Calculated properties

We ran r²SCAN+SOC on CB electrons in BaBr₂O₆ in No. 15 and found that its S (600 K, doping 1e+18 cm⁻³) is -719 μV/K, its S (600 K, doping 1e+19 cm⁻³) is -521 μV/K, its S (600 K, doping 1e+20 cm⁻³) is -323 μV/K and its S (600 K, doping 1e+21 cm⁻³) is -127 μV/K.

We ran r²SCAN+U on the magnesium vanadium oxide MgV₂O₄ in No. 88 (at 600 K) and found that its cubic anharmonic force as a percentage of the harmonic force at classical thermal displacements is 23, its four-phonon percentage of the total scattering rate of heat-carrying phonons is 7 and its percentage contribution of tunneling to thermal conductivity is 4.

When the lead selenide PbSe₃ in No. 11 is calculated with HSE06+SOC, the number density of carriers of each sign without doping at room temperature is 8.3e+15 cm^-3, the number density of carriers of each sign without doping at 600 K is 1.3e+18 cm^-3 and the number density of carriers of each sign without doping at 900 K is 1.1e+19 cm^-3.

We ran r²SCAN+SOC on p-type carriers in lead oxide PbO₂ in No. 12 (remark: The undoped crystal's own electrons and holes change the coefficient by 10 μV/K or more up to 10¹⁹ per cm³ at 300 K, up to 10²⁰ at 600 K and up to 10²¹ at 900 K, and the second set's often at heavier doping and lower temperature too. Those values, of which some even have their sign reversed, hang on the gap, and on giving electrons and holes the same relaxation time. r2SCAN usually makes a gap too narrow. HSE06 gives these bands a gap of 0.77 eV) and found that its S (600 K, doping 1e+18 cm⁻³) is -110 μV/K, its S (600 K, doping 1e+19 cm⁻³) is -100 μV/K, its S (600 K, doping 1e+20 cm⁻³) is 94 μV/K and its S (600 K, doping 1e+21 cm⁻³) is 199 μV/K.

We ran r²SCAN+SOC on p-type carriers in SrTeSe₂ in No. 6 (remark: The undoped crystal's own electrons and holes change the coefficient by 10 μV/K or more up to 10¹⁸ per cm³ at 600 K and up to 10¹⁹ at 900 K, and the second set's often at heavier doping and lower temperature too. Those values, of which some even have their sign reversed, hang on the gap, and on giving electrons and holes the same relaxation time. r2SCAN usually makes a gap too narrow. HSE06 gives these bands a gap of 0.78 eV) and found that its S (300 K, doping 1e+18 cm⁻³) is 433 μV/K, its S (300 K, doping 1e+19 cm⁻³) is 242 μV/K, its S (300 K, doping 1e+20 cm⁻³) is 102 μV/K and its S (300 K, doping 1e+21 cm⁻³) is 41 μV/K.

We ran r2SCAN on BaSF in No. 12 and found that its total (electronic + ionic) dielectric constant is 9.5.

We ran r2SCAN on Sc₆SeO₁₂ in No. 148 and found that its largest phonon frequency in the Brillouin zone is 747 cm-1, its maximum ω_LO(Γ) is 747 cm-1, its arithmetic mean of the phonon frequencies is 393 cm-1, its Debye temperature from the mean phonon frequency is 754 K, its largest frequency gap in the phonon band structure is 0 cm-1 and its energy of zero-point lattice vibrations is 73.1 meV atom⁻¹.

When the lithium magnesium nitride LiMgN in No. 62 is calculated with r2SCAN (remark: without LO-TO splitting), the maximum zone-center phonon frequency (no LO-TO splitting) is 628 cm-1.